r2SCAN+rVV10 run on YOBr on In2Se3-oct finished: binding energy between the layers = 11.0 meV/Å^2, interfacial distance = 3.54 Å, interface dipole energy = -0.0881 eV
r2SCAN with HSE06 band edges run on LaSi2 on BP(001) (remark: this method failed a lab check: a barrier's change between two contacts on one III–V crystal; this method failed a lab check: a barrier's change between two nitrides or other such compounds on Si or Ge) finished: electron Schottky barrier = 0.845 eV, hole Schottky barrier = 1.10 eV